Computed values

| Compound | Symmetry | Functional | Remark | Hole eff. mass (directional harmonic avg.) [m₀] |
|---|---|---|---|---|
| Pb2HfZrO6 | P4/mmm | PBEsol | doubtful | 0.463 |